{"compound": "Ga2CoFe5", "space_group": "No. 55", "system": "(0 4 1) surface", "method": "r2SCAN", "E_ad of O using r²SCAN [eV]": -0.64, "E_ad of N using r²SCAN [eV]": -0.29, "r²SCAN adsorption energy difference ΔE_N* − ΔE_O* [eV]": 0.359}